Computed values

HSE06 hybrid DFT predicts that Ge on Si's site next to interstitial Co in diamond cubic Si in Fd-3m (charge +1, spin 1, about C2v symmetry, nucleus: Si with 4 Si at 2.35 to 2.36 Å, 4.52 Å from the atom with the most spin, mean of 4 alike) has a net spin on the atom (in its Voronoi cell) of 0.006 electrons, a net s spin on the atom (in its PAW sphere) of 0.001 electrons and a net p spin on the atom (in its PAW sphere) of 0.003 electrons. PBEsol on HSE06 geometries gives a vacant Si site next to O replacing C in 4H-silicon carbide in P6_3mc (4H polytype, charge 0, spin 1, on the hexagonal site of C and the quasi-cubic site of Si, about Cs symmetry, nucleus: Si with 4 C at 1.84 to 1.90 Å, 1.84 Å from the atom with the most spin, mean of 2 alike) a net spin on the atom (in its Voronoi cell) of 0.020 electrons.